| Crystal | Space group | Functional | Result |
|---|---|---|---|
| Sc2HfAlN | P4/mmm | r2SCAN | mean Bader basin volume (Sc) 11.5 Å³; mean Bader basin volume (Hf) 18.1 Å³; mean Bader basin volume (Al) 30.2 Å³; mean Bader basin volume (N) 13.2 Å³ |
| Rh13Al2 | P-1 | r2SCAN | mean Bader charge (Rh) -0.31 e; mean Bader charge (Al) 2.00 e |
| Zr5ZnSb9 | P4/n | r2SCAN | electrons per atom (filled shells, Sb 5p) 3.5; band centre from the Fermi level (filled shells, Sb 5p) -3.09 eV |
| SrCa2Ge6 | P6/mmm | r2SCAN | mean Bader basin volume (Sr) 19.4 Å³; mean Bader basin volume (Ca) 15.2 Å³; mean Bader basin volume (Ge) 27.7 Å³ |